| Compound | Symmetry | System | Functional | Formation energy [eV] |
|---|---|---|---|---|
| orthorhombic YPdAl | Pnma, #62 | neutral interstitial nitrogen, supercell size: 24 atoms, reference: pure elements | PET-OMAD-S (machine-learned potential) | -0.89 |